{"compound": "Hf0.5Zr0.5O2, polar orthorhombic phase (Pca21)", "system": "(011) film at -3% biaxial strain, one quasi-random Hf16Zr16O64 cell, uniform polarization reversal with oxygen crossing the cation planes, through Pbcm", "method": "LDA", "remark": "the same calculation in r2SCAN+rVV10 missed its lab check; real films switch at far lower fields", "E_c,int from the path's maximum slope, forward direction [MV/cm]": 16.7, "E_c (intrinsic, max. path slope, backward) [MV/cm]": 18.4}
{"compound": "polar orthorhombic (Pca21) ZrO2", "system": "(011) film at -1% biaxial strain, uniform polarization reversal through the tetragonal structure", "method": "r2SCAN", "remark": "the same calculation in r2SCAN+rVV10 missed its lab check; real films switch at far lower fields", "E_c,int from the path's maximum slope, forward direction [MV/cm]": 10.5, "E_c (intrinsic, max. path slope, backward) [MV/cm]": 10.2}
{"compound": "wurtzite AlN with Ca on 8.33% of the cation sites and Hf on 8.33% of the cation sites", "system": "(0001) film at -3% biaxial strain, one quasi-random Al40Ca4Hf4N48 cell, uniform polarization reversal through the layered hexagonal structure", "method": "PBEsol", "remark": "the same calculation in r2SCAN+rVV10 missed its lab check; real films switch at far lower fields", "E_c,int from the path's maximum slope, forward direction [MV/cm]": 44.4, "E_c (intrinsic, max. path slope, backward) [MV/cm]": 41.4}
{"compound": "polar orthorhombic (Pca21) HfO2 with Tb on 6.25% of the cation sites and compensating vacancies on 1.56% of the O sites", "system": "stress-free, one quasi-random Hf30Tb2O63 cell, uniform polarization reversal with oxygen crossing the cation planes, through Pbcm", "method": "r2SCAN", "remark": "the same calculation in r2SCAN+rVV10 missed its lab check; real films switch at far lower fields", "E_c,int from the path's maximum slope, forward direction [MV/cm]": 19.2, "E_c (intrinsic, max. path slope, backward) [MV/cm]": 19.0}
{"compound": "polar orthorhombic (Pca21) ZrO2 with Ca on 6.25% of the cation sites and compensating vacancies on 3.12% of the O sites", "system": "(001) film at 0% biaxial strain, one quasi-random Zr30Ca2O62 cell, uniform polarization reversal with oxygen crossing the cation planes, through Pbcm", "method": "PBEsol", "remark": "the same calculation in r2SCAN+rVV10 missed its lab check; the polar phase is strongly distorted; real films switch at far lower fields", "E_c,int from the path's maximum slope, forward direction [MV/cm]": 15.9, "E_c (intrinsic, max. path slope, backward) [MV/cm]": 19.4}
{"compound": "Hf0.5Zr0.5O2:(Al,Cl) in the polar Pca2₁ phase, 6.25% cation-site Al and 3.12% anion-site Cl", "system": "stress-free, one quasi-random Hf15Zr15Al2O62Cl2 cell, uniform polarization reversal with oxygen crossing the cation planes, through Pbcm", "method": "LDA", "remark": "the same calculation in r2SCAN+rVV10 missed its lab check; real films switch at far lower fields", "E_c,int from the path's maximum slope, forward direction [MV/cm]": 16.3, "E_c (intrinsic, max. path slope, backward) [MV/cm]": 16.3}
{"compound": "polar orthorhombic (Pca21) ZrO2 with Tb on 6.25% of the cation sites and compensating vacancies on 1.56% of the O sites", "system": "stress-free, one quasi-random Zr30Tb2O63 cell, uniform polarization reversal with oxygen crossing the cation planes, through Pbcm", "method": "r2SCAN+rVV10", "remark": "this method missed its lab check; real films switch at far lower fields", "E_c,int from the path's maximum slope, forward direction [MV/cm]": 15.1, "E_c (intrinsic, max. path slope, backward) [MV/cm]": 13.8}
{"compound": "wurtzite AlN co-doped with Mg (16.7% of cation sites) and Si (16.7% of cation sites)", "system": "(0001) film at -2% biaxial strain, one quasi-random Al32Mg8Si8N48 cell, uniform polarization reversal through the layered hexagonal structure", "method": "r2SCAN", "remark": "the same calculation in r2SCAN+rVV10 missed its lab check; real films switch at far lower fields", "E_c,int from the path's maximum slope, forward direction [MV/cm]": 47.2, "E_c (intrinsic, max. path slope, backward) [MV/cm]": 48.6}
{"compound": "wurtzite GaN co-doped with Zn (16.7% of cation sites) and Ti (16.7% of cation sites)", "system": "(0001) film at -2% biaxial strain, one quasi-random Ga32Zn8Ti8N48 cell, uniform polarization reversal through the layered hexagonal structure", "method": "LDA", "remark": "the same calculation in r2SCAN+rVV10 missed its lab check; real films switch at far lower fields", "E_c,int from the path's maximum slope, forward direction [MV/cm]": 41.3, "E_c (intrinsic, max. path slope, backward) [MV/cm]": 40.6}
{"compound": "Y/W co-substituted Pca2₁ ZrO2 (Y on 12.5% of cation sites, W on 6.25% of cation sites)", "system": "stress-free, one quasi-random Zr26Y4W2O64 cell, uniform polarization reversal through the tetragonal structure", "method": "LDA", "remark": "the same calculation in r2SCAN+rVV10 missed its lab check; the tetragonal structure is distorted; real films switch at far lower fields", "E_c,int from the path's maximum slope, forward direction [MV/cm]": 11.9, "E_c (intrinsic, max. path slope, backward) [MV/cm]": 12.0}
{"compound": "ZrO2 (orthorhombic, Pca21, polar) with 1.56% of the anions replaced by N and 1.56% by Cl", "system": "stress-free, Zr32O62NCl cell, uniform polarization reversal through the tetragonal structure", "method": "PBEsol", "remark": "the same calculation in r2SCAN+rVV10 missed its lab check; real films switch at far lower fields", "E_c,int from the path's maximum slope, forward direction [MV/cm]": 11.3, "E_c (intrinsic, max. path slope, backward) [MV/cm]": 10.7}
{"compound": "HfO2 (orthorhombic, Pca21, polar) with 3.12% of the anions replaced by N and 3.12% by F", "system": "stress-free, Hf32O60N2F2 cell, uniform polarization reversal through the tetragonal structure", "method": "r2SCAN", "remark": "the same calculation in r2SCAN+rVV10 missed its lab check; the tetragonal structure is distorted; real films switch at far lower fields", "E_c,int from the path's maximum slope, forward direction [MV/cm]": 18.9, "E_c (intrinsic, max. path slope, backward) [MV/cm]": 19.0}
{"compound": "polar orthorhombic (Pca21) ZrO2 with uncompensated vacancies on 3.12% of the O sites", "system": "(111) film at +2% biaxial strain, Zr32O62 cell, uniform polarization reversal with the polar and spacer layers swapping roles", "method": "LDA", "remark": "the same calculation in r2SCAN+rVV10 missed its lab check; real films switch at far lower fields", "E_c,int from the path's maximum slope, forward direction [MV/cm]": 9.1, "E_c (intrinsic, max. path slope, backward) [MV/cm]": 5.5}
{"compound": "polar orthorhombic (Pca21) HfO2 with Ba on 6.25% of the cation sites and compensating vacancies on 3.12% of the O sites", "system": "(001) film at 0% biaxial strain, one quasi-random Hf30Ba2O62 cell, uniform polarization reversal with oxygen crossing the cation planes, through Pbcm", "method": "r2SCAN", "remark": "the same calculation in r2SCAN+rVV10 missed its lab check; real films switch at far lower fields", "E_c,int from the path's maximum slope, forward direction [MV/cm]": 18.5, "E_c (intrinsic, max. path slope, backward) [MV/cm]": 18.3}
{"compound": "Y/W co-substituted Pca2₁ HfO2 (Y on 12.5% of cation sites, W on 6.25% of cation sites)", "system": "stress-free, one quasi-random Hf26Y4W2O64 cell, uniform polarization reversal with oxygen crossing the cation planes, through Pbcm", "method": "r2SCAN", "remark": "the same calculation in r2SCAN+rVV10 missed its lab check; real films switch at far lower fields", "E_c,int from the path's maximum slope, forward direction [MV/cm]": 22.1, "E_c (intrinsic, max. path slope, backward) [MV/cm]": 23.6}
{"compound": "Al/V co-substituted Pca2₁ ZrO2 (Al on 3.12% of cation sites, V on 3.12% of cation sites)", "system": "stress-free, one quasi-random Zr30AlVO64 cell, uniform polarization reversal with the polar and spacer layers swapping roles", "method": "PBEsol", "remark": "the same calculation in r2SCAN+rVV10 missed its lab check; real films switch at far lower fields", "E_c,int from the path's maximum slope, forward direction [MV/cm]": 6.9, "E_c (intrinsic, max. path slope, backward) [MV/cm]": 6.5}
{"compound": "o-HfO2 (Pca2₁, polar) with 1.56% of O sites vacant and uncompensated", "system": "(001) film at 0% biaxial strain, Hf32O63 cell, uniform polarization reversal through the tetragonal structure", "method": "r2SCAN+rVV10", "remark": "this method missed its lab check; real films switch at far lower fields", "E_c,int from the path's maximum slope, forward direction [MV/cm]": 19.1, "E_c (intrinsic, max. path slope, backward) [MV/cm]": 19.1}
{"compound": "polar orthorhombic (Pca21) Hf0.5Zr0.5O2 with Ba on 3.12% of the cation sites and compensating vacancies on 1.56% of the O sites", "system": "(111) film at +2% biaxial strain, one quasi-random Zr16Hf15BaO63 cell, uniform polarization reversal with the polar and spacer layers swapping roles", "method": "r2SCAN+rVV10", "remark": "this method missed its lab check; another path to the same state is lower; real films switch at far lower fields", "E_c,int from the path's maximum slope, forward direction [MV/cm]": 11.9, "E_c (intrinsic, max. path slope, backward) [MV/cm]": 11.4}
{"compound": "polar orthorhombic (Pca21) HfO2 with Sr on 3.12% of the cation sites and compensating vacancies on 1.56% of the O sites", "system": "(001) film at +2% biaxial strain, one quasi-random Hf31SrO63 cell, uniform polarization reversal with oxygen crossing the cation planes, through Pbcm", "method": "PBEsol", "remark": "the same calculation in r2SCAN+rVV10 missed its lab check; real films switch at far lower fields", "E_c,int from the path's maximum slope, forward direction [MV/cm]": 17.4, "E_c (intrinsic, max. path slope, backward) [MV/cm]": 17.4}
{"compound": "Mg/W co-substituted Pca2₁ ZrO2 (Mg on 6.25% of cation sites, W on 6.25% of cation sites)", "system": "stress-free, one quasi-random Zr28Mg2W2O64 cell, uniform polarization reversal through the tetragonal structure", "method": "r2SCAN", "remark": "the same calculation in r2SCAN+rVV10 missed its lab check; real films switch at far lower fields", "E_c,int from the path's maximum slope, forward direction [MV/cm]": 6.4, "E_c (intrinsic, max. path slope, backward) [MV/cm]": 5.4}
{"compound": "Ba/Ta co-substituted Pca2₁ Hf0.5Zr0.5O2 (Ba on 3.12% of cation sites, Ta on 6.25% of cation sites)", "system": "stress-free, one quasi-random Zr15Hf14Ta2BaO64 cell, uniform polarization reversal with the polar and spacer layers swapping roles", "method": "LDA", "remark": "the same calculation in r2SCAN+rVV10 missed its lab check; real films switch at far lower fields", "E_c,int from the path's maximum slope, forward direction [MV/cm]": 12.9, "E_c (intrinsic, max. path slope, backward) [MV/cm]": 13.4}
{"compound": "wurtzite AlN co-doped with In (8.33% of cation sites) and La (8.33% of cation sites)", "system": "stress-free, one quasi-random Al40In4La4N48 cell, uniform polarization reversal through the layered hexagonal structure", "method": "r2SCAN+rVV10", "remark": "this method missed its lab check; real films switch at far lower fields", "E_c,int from the path's maximum slope, forward direction [MV/cm]": 33.9, "E_c (intrinsic, max. path slope, backward) [MV/cm]": 33.3}
{"compound": "polar orthorhombic (Pca21) Hf0.5Zr0.5O2 with Ba on 6.25% of the cation sites and compensating vacancies on 3.12% of the O sites", "system": "(111) film at +2% biaxial strain, one quasi-random Hf15Zr15Ba2O62 cell, uniform polarization reversal with oxygen crossing the cation planes, through Pbcm", "method": "r2SCAN+rVV10", "remark": "this method missed its lab check; the polar phase is strongly distorted; real films switch at far lower fields", "E_c,int from the path's maximum slope, forward direction [MV/cm]": 14.1, "E_c (intrinsic, max. path slope, backward) [MV/cm]": 15.3}
{"compound": "Sc/W co-substituted Pca2₁ Hf0.5Zr0.5O2 (Sc on 12.5% of cation sites, W on 6.25% of cation sites)", "system": "stress-free, one quasi-random Hf13Zr13Sc4W2O64 cell, uniform polarization reversal through the tetragonal structure", "method": "PBEsol", "remark": "the same calculation in r2SCAN+rVV10 missed its lab check; the tetragonal structure is distorted; real films switch at far lower fields", "E_c,int from the path's maximum slope, forward direction [MV/cm]": 13.1, "E_c (intrinsic, max. path slope, backward) [MV/cm]": 10.4}
{"compound": "Ca/W co-substituted Pca2₁ ZrO2 (Ca on 6.25% of cation sites, W on 6.25% of cation sites)", "system": "stress-free, one quasi-random Zr28Ca2W2O64 cell, uniform polarization reversal with oxygen crossing the cation planes, through Pbcm", "method": "PBEsol", "remark": "the same calculation in r2SCAN+rVV10 missed its lab check; real films switch at far lower fields", "E_c,int from the path's maximum slope, forward direction [MV/cm]": 14.9, "E_c (intrinsic, max. path slope, backward) [MV/cm]": 14.9}
{"compound": "ZrO2:(La,F) in the polar Pca2₁ phase, 6.25% cation-site La and 3.12% anion-site F", "system": "stress-free, one quasi-random Zr30La2O62F2 cell, uniform polarization reversal with the polar and spacer layers swapping roles", "method": "r2SCAN", "remark": "the same calculation in r2SCAN+rVV10 missed its lab check; real films switch at far lower fields", "E_c,int from the path's maximum slope, forward direction [MV/cm]": 8.4, "E_c (intrinsic, max. path slope, backward) [MV/cm]": 4.2}
{"compound": "wurtzite AlN co-doped with Ga (16.7% of cation sites) and La (16.7% of cation sites)", "system": "stress-free, one quasi-random Al32Ga8La8N48 cell, uniform polarization reversal through the layered hexagonal structure", "method": "PBEsol", "remark": "the same calculation in r2SCAN+rVV10 missed its lab check; real films switch at far lower fields", "E_c,int from the path's maximum slope, forward direction [MV/cm]": 37.3, "E_c (intrinsic, max. path slope, backward) [MV/cm]": 33.8}
{"compound": "Ca-doped wurtzite ZnS with Ca on 16.7% of cation sites", "system": "stress-free, one quasi-random Zn40Ca8S48 cell, uniform polarization reversal through the layered hexagonal structure", "method": "r2SCAN+rVV10", "remark": "this method missed its lab check; real films switch at far lower fields", "E_c,int from the path's maximum slope, forward direction [MV/cm]": 24.7, "E_c (intrinsic, max. path slope, backward) [MV/cm]": 26.4}
{"compound": "polar orthorhombic (Pca21) HfO2 with Y on 12.5% of the cation sites and compensating vacancies on 3.12% of the O sites", "system": "(001) film at +2% biaxial strain, one quasi-random Hf28Y4O62 cell, uniform polarization reversal with oxygen crossing the cation planes, through Pbcm", "method": "PBEsol", "remark": "the same calculation in r2SCAN+rVV10 missed its lab check; real films switch at far lower fields", "E_c,int from the path's maximum slope, forward direction [MV/cm]": 17.0, "E_c (intrinsic, max. path slope, backward) [MV/cm]": 26.8}
{"compound": "o-Hf0.5Zr0.5O2 (Pca2₁, polar) with 1.56% of O sites vacant and uncompensated", "system": "(111) film at 0% biaxial strain, one quasi-random Hf16Zr16O63 cell, uniform polarization reversal through the tetragonal structure", "method": "r2SCAN", "remark": "the same calculation in r2SCAN+rVV10 missed its lab check; real films switch at far lower fields", "E_c,int from the path's maximum slope, forward direction [MV/cm]": 14.2, "E_c (intrinsic, max. path slope, backward) [MV/cm]": 13.9}
{"compound": "wurtzite AlN co-doped with Ca (8.33% of cation sites) and Ti (8.33% of cation sites)", "system": "(0001) film at +1% biaxial strain, one quasi-random Al40Ca4Ti4N48 cell, uniform polarization reversal through the layered hexagonal structure", "method": "PBEsol", "remark": "the same calculation in r2SCAN+rVV10 missed its lab check; real films switch at far lower fields", "E_c,int from the path's maximum slope, forward direction [MV/cm]": 24.8, "E_c (intrinsic, max. path slope, backward) [MV/cm]": 23.5}
{"compound": "wurtzite AlN co-doped with Be (8.33% of cation sites) and Zr (8.33% of cation sites)", "system": "stress-free, one quasi-random Al40Be4Zr4N48 cell, uniform polarization reversal through the layered hexagonal structure", "method": "r2SCAN", "remark": "the same calculation in r2SCAN+rVV10 missed its lab check; real films switch at far lower fields", "E_c,int from the path's maximum slope, forward direction [MV/cm]": 22.2, "E_c (intrinsic, max. path slope, backward) [MV/cm]": 23.5}